We ran r2SCAN+rVV10 on Cu3AlP2 (No. 25) and found that its ρ_calc is 5.04 g cm⁻³, its ΔE vs. competing phases is 20 meV atom⁻¹, its E_coh per atom is 4.15 eV per atom and its total DOS at the Fermi energy is 0.25 per eV per atom. When Y4FeAs4O (No. 107) is calculated with r2SCAN+rVV10, the ρ_calc is 5.48 g cm⁻³, the ΔE vs. competing phases is 107 meV atom⁻¹, the E_coh per atom is 5.53 eV per atom and the total DOS at the Fermi energy is 0.30 per eV per atom.